DFT results

When a substitutional gallium impurity at the aluminum site neighboring a substitutional titanium impurity at the aluminum site in w-AlN (charge 0, spin 1/2, about C1 symmetry, nucleus: Al with 4 N at 1.87 to 1.90 Å, 3.15 Å from the atom with the most spin) is calculated with DFT-HSE06 (remark: the isotropic part lacks core polarization), the isotropic ²⁷Al HFCC is 13.2 MHz and the ²⁷Al dipolar hyperfine coupling b (A∥ = a_iso + 2b) is 1.15 MHz.

When a substitutional palladium impurity at the aluminum site in corundum (Al2O3) (charge -1, spin 1, about C3 symmetry, nucleus: Al with 6 O at 1.84 to 2.01 Å, 2.8 Å from the atom with the most spin, mean of 3 alike) is calculated with r2SCAN on HSE06 geometries (remark: the isotropic part lacks core polarization), the isotropic ²⁷Al HFCC is -3.11 MHz and the ²⁷Al dipolar hyperfine coupling b (A∥ = a_iso + 2b) is 0.67 MHz.